Crystal  Space group  Case  Method  Result
trigonal cesium hexafluororhenate(IV)  P-3m1, #164  -  DFT-r2SCAN  shear modulus G 12 GPa; Young's modulus of elasticity 32 GPa
CaAgBi  F-43m  start: HSE06  G0W0@HSE06 with spin-orbit coupling  energy margin of the topological classification (G0W0) 1.14 eV; signed inversion gap at the G0W0 level (negative when bands are inverted) -1.14 eV; persistent inversion energy in the single-shot GW approximation -1.14 eV
orthorhombic Sc-Ni-Pd compound ScNi2Pd4  Cmmm, #65  (151) face  DFT-PBEsol  E_surf 1.9 J/m²
CsCl-type GaCo  -  (221) face  DFT-r2SCAN  E_surf 1.8 J/m²